Simulation summary

| formula | space group | case | functional | ionization energy [eV] |
|---|---|---|---|---|
| gallium(I) tetrachloroaluminate | P21/c, No. 14 | (001) surface plane, slab thickness = 9.4 Å | vdW-DF3-opt2 | 7.28 |
| Sc2Ge2Se5 | Cm, No. 8 | (010) surface plane, slab thickness = 5.5 Å | LDA | 5.38 |
| lead dioxide | I4/m, No. 87 | (110) surface plane, slab thickness = 15.9 Å | r2SCAN | 7.94 |
| HfSn2S6 | - | 2D sheet | r2SCAN | 7.21 |
| GaAlN2 | - | (010)-oriented film, around 8 angstroms thick, outermost gallium swapped out for boron | HSEsol | 5.98 |
| CsCo3O6 | C2/m, No. 12 | (010) surface plane, slab thickness = 8.4 Å | r2SCAN | 5.61 |
| Ca2CrN3 | P-1 | (100) surface, 4.7 Å film | HISS | 3.57 |
| TlHfS2F | P21/m | (010) surface, 12.7 Å film | TM | 5.63 |